{"formula": "trigonal YOF", "case": "Si_O", "xc": "r²SCAN", "remark": "this charge state isn't settled", "Q_Bader(Si), q = -4 [e]": -1.90}
{"formula": "YAl3N4", "sg": "#8", "case": "Si_Al, ordered-alloy cell, site 2a, N coordination number 4, mean interatomic distance to these N atoms 1.96 Å", "xc": "r²SCAN", "Q_Bader(Si), q = +1 [e]": 3.11, "Q_Bader(Si), q = -1 [e]": 1.73}
{"formula": "Si on Ru's site in a stack of amorphous HfO2 between Ru(0001) electrodes", "case": "topmost electrode plane facing the oxide at interface 1, 1 Hf + 9 Ru ligands, Ns = 10.5×10¹³ cm⁻²", "xc": "GGA-PBEsol", "remark": "one site in one model", "net Bader charge of the Si atom [e]": 0.14}
{"formula": "rhombohedral Sb2Te3", "sg": "#166", "case": "Si_Sb", "xc": "r2SCAN+rVV10", "Q_Bader(Si), q = -1 [e]": 0.45}
{"formula": "zinc-blende AlP", "sg": "F-43m", "case": "Si on Al's site", "xc": "r²SCAN", "Q_Bader(Si), q = +1 [e]": 1.99}
{"formula": "ZrO2", "sg": "P42/nmc", "case": "interstitial Si", "xc": "r²SCAN", "remark": "the guest may have taken a host atom's site", "Q_Bader(Si), q = 0 [e]": 2.08}
{"formula": "zincblende AlSb", "case": "Si_Sb", "xc": "r2SCAN+rVV10", "Q_Bader(Si), q = -1 [e]": -2.29}
{"formula": "quartz-type GeO2", "case": "Si_Ge", "xc": "r²SCAN", "Q_Bader(Si), q = 0 [e]": 3.34}
{"formula": "zincblende GaAs", "case": "Si_i", "xc": "r²SCAN", "remark": "the guest may have taken a host atom's site", "Q_Bader(Si), q = 0 [e]": -0.03}
{"formula": "HfO2", "sg": "Pca21", "case": "Si on Hf's site", "xc": "r²SCAN", "Q_Bader(Si), q = 0 [e]": 3.28, "Q_Bader(Si), q = -1 [e]": 2.50, "Q_Bader(Si), q = -2 [e]": 1.83}
{"formula": "amorphous SiO2 with 1.4 free OH per nm²", "case": "top Si atom (originally bonded to 4 O) carrying 1 dmae (the surface has 1 H on its O atoms; dmae = 2-dimethylaminoethoxide), 1.45 nm² supercell", "xc": "r2SCAN+rVV10", "remark": "one patch of a glass that a learned potential made; the site is in a strained three-membered ring; the surface is metastable, as it has a lower form", "Bader charge on Si [e]": 3.34, "Q_Bader(ligands, total) [e]": -0.76, "outward displacement of the Si atom [angstrom]": -0.12, "shortest Si–surface bond length [angstrom]": 1.61, "no. of Si-surface bonds left": 2}
{"formula": "zinc-blende GaP", "sg": "F-43m", "case": "interstitial Si", "xc": "r²SCAN", "remark": "the guest may have taken a host atom's site", "Q_Bader(Si), q = 0 [e]": 0.12, "Q_Bader(Si), q = -1 [e]": 0.04, "Q_Bader(Si), q = -2 [e]": -0.13}
{"formula": "ScAl7N8", "sg": "Cm", "case": "Si on N's site, an ordered alloy, on the 2a site with 4 Al neighbours at a mean 1.94 Å", "xc": "r²SCAN", "Q_Bader(Si), q = +5 [e]": 1.72, "Q_Bader(Si), q = +1 [e]": -1.67, "Q_Bader(Si), q = 0 [e]": -2.23, "Q_Bader(Si), q = -1 [e]": -2.77}
{"formula": "zincblende ZnTe", "case": "Si_Zn", "xc": "r2SCAN+rVV10", "Q_Bader(Si), q = +2 [e]": 0.80, "Q_Bader(Si), q = +1 [e]": 0.58, "Q_Bader(Si), q = 0 [e]": 0.47, "Q_Bader(Si), q = -2 [e]": 0.12}
{"formula": "HfZrO4", "sg": "#2", "case": "Si_i, ordered alloy", "xc": "r²SCAN", "Q_Bader(Si), q = +4 [e]": 3.29, "Q_Bader(Si), q = +2 [e]": 2.01, "Q_Bader(Si), q = 0 [e]": 1.01}
{"formula": "rutile MgF2", "sg": "P42/mnm", "case": "Si on F's site", "xc": "r²SCAN", "Q_Bader(Si), q = +3 [e]": 1.81, "Q_Bader(Si), q = +2 [e]": 1.01, "Q_Bader(Si), q = +1 [e]": 0.24, "Q_Bader(Si), q = 0 [e]": -0.61, "Q_Bader(Si), q = -1 [e]": -1.34, "Q_Bader(Si), q = -2 [e]": -2.07}
{"formula": "2H-MoTe2", "sg": "#194", "case": "Si_i", "xc": "r2SCAN+rVV10", "Q_Bader(Si), q = +1 [e]": 0.59, "Q_Bader(Si), q = 0 [e]": 0.71}
{"formula": "orthorhombic Sb2Se3", "sg": "#62", "case": "Si_Sb, Wyckoff position 4c, coordinated by 5 Se at an average distance of 2.84 Å", "xc": "r2SCAN+rVV10", "Q_Bader(Si), q = +1 [e]": 2.11, "Q_Bader(Si), q = -1 [e]": 0.89}
{"formula": "zincblende BP", "case": "Si_i", "xc": "r²SCAN", "Q_Bader(Si), q = +2 [e]": 1.63, "Q_Bader(Si), q = 0 [e]": 1.64}
{"formula": "α-SnO", "sg": "#129", "case": "Si_i", "xc": "r2SCAN+rVV10", "Q_Bader(Si), q = +1 [e]": 2.56}
{"formula": "clean (10-10)-oriented InN surface", "case": "neutral Si atom on In's site, 1.61 nm² supercell", "xc": "r2SCAN+rVV10", "Bader charge of the Si atom (in the top atomic layer) [e]": 2.94, "Bader charge of the Si atom (in the second atomic layer) [e]": 3.13, "Bader charge of the Si atom (in the third atomic layer) [e]": 3.10, "Bader charge of the Si atom (in the fourth atomic layer) [e]": 3.10, "Bader charge of the Si atom (in the sixth atomic layer) [e]": 3.10}
{"formula": "c-In2O3", "case": "Si_O", "xc": "r²SCAN", "Q_Bader(Si), q = +6 [e]": 3.30, "Q_Bader(Si), q = +4 [e]": 3.29}
{"formula": "alpha-As2Te3", "case": "Si_Te, 4i Wyckoff site, 3 As neighbours, mean distance 2.82 Å", "xc": "r2SCAN+rVV10", "Q_Bader(Si), q = 0 [e]": 0.56, "Q_Bader(Si), q = -2 [e]": 0.58}
{"formula": "Si on Ti's site in a stack of monoclinic HfO2(010) between TiN(001) electrodes with 3.7 more O per nm²", "case": "topmost electrode plane facing the oxide at interface 1, 5 N + 1 O ligands, Ns = 9.4×10¹³ cm⁻²", "xc": "GGA-PBEsol", "remark": "one site in one model", "net Bader charge of the Si atom [e]": 3.00}
{"formula": "macedonite (PbTiO3)", "case": "Si_O, at the 1b Wyckoff position with 1 Ti nearest neighbours, average distance 1.76 Å", "xc": "r²SCAN", "Q_Bader(Si), q = +6 [e]": 3.14, "Q_Bader(Si), q = +2 [e]": 1.15, "Q_Bader(Si), q = -2 [e]": -0.93}
{"formula": "zinc-blende InAs", "sg": "F-43m", "case": "Si on As's site", "xc": "r2SCAN+rVV10", "Q_Bader(Si), q = -1 [e]": -0.44}
{"formula": "2H-MoS2", "sg": "P63/mmc", "case": "interstitial Si", "xc": "r2SCAN+rVV10", "Q_Bader(Si), q = +2 [e]": 1.53, "Q_Bader(Si), q = +1 [e]": 1.46, "Q_Bader(Si), q = -2 [e]": 1.25}
{"formula": "clean (11-20)-oriented AlN surface", "case": "reaction Si (adatom) + Al (top layer) → Si (top layer) + Al (adatom) (incorporation of an adatom), 1.07 nm² supercell", "xc": "r2SCAN+rVV10", "remark": "includes a rearrangement of the surface", "Bader charge of the Si atom (in the top layer) [e]": 1.80}
{"formula": "As2Se3", "sg": "#12", "case": "Si_i", "xc": "r2SCAN+rVV10", "Q_Bader(Si), q = +4 [e]": 2.20, "Q_Bader(Si), q = +2 [e]": 1.92, "Q_Bader(Si), q = +1 [e]": 1.84, "Q_Bader(Si), q = 0 [e]": 1.90}
{"formula": "WO3", "sg": "#14", "case": "Si_i", "xc": "r²SCAN", "Q_Bader(Si), q = +4 [e]": 3.30}
{"formula": "Al7BN8", "sg": "#8", "case": "Si_Al, atomically ordered alloy, substitution at the 4b Wyckoff site, 4 neighbouring N atoms, average site–N distance 1.88 Å", "xc": "r²SCAN", "remark": "this charge state isn't settled; may be far off, from a poor partition", "Q_Bader(Si), q = +1 [e]": 3.17, "Q_Bader(Si), q = -1 [e]": 3.15}